Simulation summary

low quartz (SiO$_2$), lithium interstitial defect (Li$_\text{i}$), charge 0, spin 1/2, about C1 symmetry, nucleus: O with 2 Si at 1.60 to 1.61 Å, 3.46 Å from the atom with the most spin; HSE06 hybrid DFT (remark: this charge is never the stable one; its structure isn't quite that of the measured centre); isotropic ¹⁷O hyperfine coupling a: -19.0 MHz; axial ¹⁷O hyperfine coupling b (A∥ = a + 2b): -1.39 MHz; quadrupole coupling eQVzz/h of ¹⁷O: -5.51 MHz; field-gradient asymmetry η: 0.11; net spin on the atom (in its Voronoi cell): 0.036 electrons; net s spin on the atom (in its PAW sphere): 0.002 electrons
monoclinic HfO$_2$ in P2$_1$/c, tungsten incorporated on the hafnium sublattice (W$_\text{Hf}$), charge -2, spin 1, about C1 symmetry, nucleus: O with 2 Hf at 2.00 to 2.09 Å and 1 W at 2.03 Å, 2.03 Å from the atom with the most spin; PBEsol on HSE06 geometries (remark: this charge is never the stable one); isotropic ¹⁷O hyperfine coupling a: 3.01 MHz; axial ¹⁷O hyperfine coupling b (A∥ = a + 2b): 2.25 MHz; quadrupole coupling eQVzz/h of ¹⁷O: -2.35 MHz; net spin on the atom (in its Voronoi cell): 0.087 electrons